Simulation summary

r2SCAN+rVV10 gives Ba2YTaS6 (Fm-3m) a bandgap pressure coefficient α$_P$ of -19.0 meV/GPa, a theoretical volume deformation potential of the band gap a$_V$ of 1.43 eV, a theoretical logarithmic volume derivative of the minimum direct bandgap of 1.43 eV and a B of 75.1 GPa.
r2SCAN+rVV10 gives Ba$_2$Ca$_2$BiAsO (I4mm) a bandgap pressure coefficient α$_P$ of -59.3 meV/GPa, a theoretical volume deformation potential of the band gap a$_V$ of 2.69 eV, a theoretical logarithmic volume derivative of the minimum direct bandgap of 2.69 eV and a B of 45.3 GPa.
r2SCAN meta-GGA predicts that GdTaO$_4$ (gadolinium tantalate) (P2/c) has a bandgap pressure coefficient α$_P$ of 4.9 meV/GPa, a theoretical volume deformation potential of the band gap a$_V$ of -0.76 eV, a theoretical logarithmic volume derivative of the minimum direct bandgap of -1.93 eV, a d ln M/d ln V of 0.02 and a B of 155 GPa.
r2SCAN meta-GGA predicts that ordered ZnSe$_{0.2}$S$_{0.8}$ (P3m1) has a bandgap pressure coefficient α$_P$ of 52.6 meV/GPa, a theoretical volume deformation potential of the band gap a$_V$ of -3.95 eV, a theoretical logarithmic volume derivative of the minimum direct bandgap of -3.95 eV and a B of 75.1 GPa.
r2SCAN meta-GGA predicts that CuZn2GaS4 (I-42m) has a bandgap pressure coefficient α$_P$ of 69.8 meV/GPa, a theoretical volume deformation potential of the band gap a$_V$ of -5.72 eV, a theoretical logarithmic volume derivative of the minimum direct bandgap of -5.72 eV and a B of 82.1 GPa.
r2SCAN meta-GGA predicts that AgAlSiO$_4$ (I$\bar{4}$) has a bandgap pressure coefficient α$_P$ of -5.2 meV/GPa, a theoretical volume deformation potential of the band gap a$_V$ of 0.46 eV, a theoretical logarithmic volume derivative of the minimum direct bandgap of -0.52 eV and a B of 87.4 GPa.
r2SCAN+rVV10 predicts that BaLaAgS$_3$ (Cmcm) has a bandgap pressure coefficient α$_P$ of -22.6 meV/GPa, a theoretical volume deformation potential of the band gap a$_V$ of 1.15 eV, a theoretical logarithmic volume derivative of the minimum direct bandgap of 0.12 eV and a B of 50.9 GPa.
r2SCAN+U gives NiNb$_2$O$_6$ (nickel niobate) (P$\bar{1}$) a bandgap pressure coefficient α$_P$ of -44.0 meV/GPa, a theoretical volume deformation potential of the band gap a$_V$ of 4.23 eV, a theoretical logarithmic volume derivative of the minimum direct bandgap of 3.89 eV, a d ln M/d ln V of -0.02 and a B of 96.1 GPa.
r2SCAN meta-GGA gives RbIn$_3$Cr$_2$O$_8$(OH)$_6$ (R$\bar{3}$m) a bandgap pressure coefficient α$_P$ of -38.5 meV/GPa, a theoretical volume deformation potential of the band gap a$_V$ of 1.35 eV, a theoretical logarithmic volume derivative of the minimum direct bandgap of 1.36 eV and a B of 35.1 GPa.
r2SCAN+U predicts that CaLaCoO4 (I4mm) has a bandgap pressure coefficient α$_P$ of -1.7 meV/GPa, a theoretical volume deformation potential of the band gap a$_V$ of 0.29 eV, a theoretical logarithmic volume derivative of the minimum direct bandgap of -2.77 eV and a B of 171 GPa.
r2SCAN+U gives Sr$_2$HfVO$_6$ (C2/m) a bandgap pressure coefficient α$_P$ of -5.6 meV/GPa, a theoretical volume deformation potential of the band gap a$_V$ of 0.96 eV, a d ln M/d ln V of 0.48 and a B of 173 GPa.
r2SCAN meta-GGA gives GdBiO$_4$ (C2/c) a bandgap pressure coefficient α$_P$ of 15.1 meV/GPa, a theoretical volume deformation potential of the band gap a$_V$ of -2.03 eV, a theoretical logarithmic volume derivative of the minimum direct bandgap of -2.28 eV, a d ln M/d ln V of 0.02 and a B of 135 GPa.
r2SCAN meta-GGA gives Ga$_3$O$_3$(AsO$_4$) (R3m) a bandgap pressure coefficient α$_P$ of 51.6 meV/GPa, a theoretical volume deformation potential of the band gap a$_V$ of -8.23 eV, a theoretical logarithmic volume derivative of the minimum direct bandgap of -7.59 eV and a B of 160 GPa.
r2SCAN meta-GGA predicts that AgAuSe (Cmcm) has a bandgap pressure coefficient α$_P$ of 25.8 meV/GPa, a theoretical volume deformation potential of the band gap a$_V$ of -0.81 eV, a theoretical logarithmic volume derivative of the minimum direct bandgap of -0.73 eV and a B of 31.5 GPa.
r2SCAN+rVV10 predicts that PbS (lead sulfide) (P6$_3$/mmc) has a bandgap pressure coefficient α$_P$ of -50.9 meV/GPa, a theoretical volume deformation potential of the band gap a$_V$ of 2.37 eV, a theoretical logarithmic volume derivative of the minimum direct bandgap of 1.65 eV and a B of 46.6 GPa. Experiment gives PbS (Fm-3m) a pressure slope of the gap of -91 meV/GPa (295 K, direct gap, optical absorption edge). Experiment gives PbS (galena, Fm-3m) a bulk modulus of 59.3 GPa.
r2SCAN+rVV10 gives C$_9$H$_{16}$ClCuNO$_8$ (P$\bar{1}$) a bandgap pressure coefficient α$_P$ of 3.0 meV/GPa, a theoretical volume deformation potential of the band gap a$_V$ of -0.06 eV, a theoretical logarithmic volume derivative of the minimum direct bandgap of -0.15 eV and a B of 20.2 GPa.
r2SCAN+U predicts that CaCr(PO$_4$)$_2$ (P$\bar{3}$) has a bandgap pressure coefficient α$_P$ of 24.4 meV/GPa, a theoretical volume deformation potential of the band gap a$_V$ of -1.65 eV, a theoretical logarithmic volume derivative of the minimum direct bandgap of -1.73 eV, a d ln M/d ln V of 0.38 and a B of 67.7 GPa.
r2SCAN+U predicts that Mg14FeAlO16 (Pmmm) has a bandgap pressure coefficient α$_P$ of 40.0 meV/GPa, a theoretical volume deformation potential of the band gap a$_V$ of -6.68 eV, a d ln M/d ln V of 0.04 and a B of 167 GPa.
r2SCAN meta-GGA gives Cu4O3 (I41/amd) a bandgap pressure coefficient α$_P$ of 7.5 meV/GPa, a theoretical volume deformation potential of the band gap a$_V$ of -0.99 eV, a theoretical logarithmic volume derivative of the minimum direct bandgap of -1.02 eV, a d ln M/d ln V of 0.06 and a B of 132 GPa.
r2SCAN meta-GGA predicts that SrIn$_2$(P$_2$O$_7$)$_2$ (C2/c) has a bandgap pressure coefficient α$_P$ of 55.1 meV/GPa, a theoretical volume deformation potential of the band gap a$_V$ of -4.55 eV, a theoretical logarithmic volume derivative of the minimum direct bandgap of -5.65 eV and a B of 82.6 GPa.
r2SCAN meta-GGA gives LiIrF6 (R-3) a bandgap pressure coefficient α$_P$ of -4.2 meV/GPa, a theoretical volume deformation potential of the band gap a$_V$ of 0.08 eV, a theoretical logarithmic volume derivative of the minimum direct bandgap of 0.29 eV, a d ln M/d ln V of 0.03 and a B of 19.5 GPa.
r2SCAN+rVV10 gives C10H15N3OS (P-1) a bandgap pressure coefficient α$_P$ of -94.3 meV/GPa, a theoretical volume deformation potential of the band gap a$_V$ of 1.08 eV, a theoretical logarithmic volume derivative of the minimum direct bandgap of 0.48 eV and a B of 11.4 GPa.
r2SCAN+rVV10 gives C$_{13}$H$_{12}$Br$_2$N$_4$OPb (P$\bar{1}$) a bandgap pressure coefficient α$_P$ of -90.3 meV/GPa, a theoretical volume deformation potential of the band gap a$_V$ of 1.33 eV, a theoretical logarithmic volume derivative of the minimum direct bandgap of 0.83 eV and a B of 14.8 GPa.
r2SCAN meta-GGA gives YO$_2$ (P$\bar{1}$) a bandgap pressure coefficient α$_P$ of -13.5 meV/GPa, a theoretical volume deformation potential of the band gap a$_V$ of 1.77 eV, a theoretical logarithmic volume derivative of the minimum direct bandgap of 1.49 eV, a d ln M/d ln V of 0.03 and a B of 130 GPa.